First-principles data

PBEsol ΔSCF on r2SCAN+rVV10 geometries gives a Ga atom (bonded to 3 C, and to O of the surface) of intact adsorbed GaEt3 on (2×2)-O/Ru(0001) (0.25 ML, hcp hollow) (coverage 0.99 per nm²) (remark: its lab check passed, but had no case like this; its calibration, in a metal, may not carry over; at best metastable, as a reacted form is lower) a Ga 2p3/2 core-level binding energy (CLBE, Fermi-level reference, aligned to one measured peak) of 1115.82 eV.
HSE06 ΔSCF on r2SCAN+rVV10 geometries predicts that a surface Ga atom (bonded to 4 O, and to F of the adsorbate; 1.1 Å below the adsorbate-free surface's top heavy atom) beside the adsorbed product of the step O-H* + WF6 → O-WF5* + HF on amorphous InGaZnO₄ surface at a coverage of 6.9 OH per nm² (coverage 0.86 per nm²) (remark: its lab check passed, but had no case like this; one small patch, and a learned potential made the glass; the surface is metastable, as it has a lower form; its calibration, in a metal, may not carry over; the product may have lower forms) has a Ga 2p3/2 core-electron binding energy (CEBE) from the adsorbate-free substrate's vacuum level on a scale anchored to one measured line of 1122.64 eV.
r2SCAN ΔSCF on r2SCAN+rVV10 geometries predicts that a Ga atom (bonded to 3 C, and to 2 Ru and Al of the surface) of intact adsorbed GaMe3 on clean (110) surface of RuAl (coverage 1.00 per nm²) (remark: its lab check passed, but had no case like this; its calibration, in a metal, may not carry over; at best metastable, as a reacted form is lower) has a Ga 2p3/2 core-level binding energy (CLBE, Fermi-level reference, aligned to one measured peak) of 1116.17 eV.
HSE06 ΔSCF on r2SCAN+rVV10 geometries predicts that a Ga atom (bonded to 3 C, and to Si of the surface) of intact adsorbed GaEt3 on bare Si(100) slab with p(2×2) dimer buckling (coverage 0.85 per nm²) (remark: its lab check passed, but had no case like this; its calibration, in a metal, may not carry over; at best metastable, as a reacted form is lower) has a Ga 2p3/2 core-electron binding energy (CEBE) from the adsorbate-free substrate's vacuum level on a scale anchored to one measured line of 1120.36 eV.
RPBE ΔSCF on r2SCAN+rVV10 geometries predicts that a Ga atom (bonded to 3 I) of gaseous gallium triiodide (GaI3) (isolated molecule) (remark: its lab check passed, but lacked some of these elements; its calibration, in a metal, may not carry over) has a Ga 2p3/2 binding energy (referenced to the vacuum level, calibrated to one measured line) of 1124.86 eV.
RPBE ΔSCF on r2SCAN+rVV10 geometries predicts that a Ga atom (in CH3Ga; bonded to C, and to 4 Mo of the surface) of reacted GaMe3 (split into CH3Ga (on Mo) and 2 × CH3 (on Mo)) on bare Mo(110) (coverage 0.89 per nm²) (remark: its lab check passed, but had no case like this; its calibration, in a metal, may not carry over; other products may be lower) has a Ga 2p3/2 core-level binding energy (CLBE, Fermi-level reference, aligned to one measured peak) of 1115.84 eV.
r2SCAN ΔSCF on r2SCAN+rVV10 geometries gives a Ga atom (in CH3Ga; bonded to C, and to 2 N and Al of the surface) of reacted GaMe3 (split into CH3Ga (on Al and N) and 2 × CH3 (on Al)) on clean (101̄0) surface of AlN (coverage 1.08 per nm²) (remark: its lab check passed, but had no case like this; its calibration, in a metal, may not carry over; other products may be lower) a Ga 2p3/2 core-electron binding energy (CEBE) from the adsorbate-free substrate's vacuum level on a scale anchored to one measured line of 1122.98 eV.
r2SCAN ΔSCF on r2SCAN+rVV10 geometries predicts that a Ga atom (in C4H10Ga; bonded to 2 C, and to 3 Co of the surface) of reacted GaEt3 (split into C4H10Ga (on Co) and C2H5 (on Co)) on pristine Co(0001) (coverage 1.19 per nm²) (remark: its lab check passed, but had no case like this; its calibration, in a metal, may not carry over; other products may be lower) has a Ga 2p3/2 core-level binding energy (CLBE, Fermi-level reference, aligned to one measured peak) of 1116.02 eV.